Simulation summary

At the DFT (PBEsol) level, the (010) facet of monoclinic CoCu2Al4 (Cm) (4.1 Å thin film) shows a work function Φ of 4.35 eV. At the HSE06 hybrid DFT level, the (11-20) facet of rhombohedral Sn3P4 (R-3m) (6.1 Å thin film) shows a work function Φ of 4.39 eV.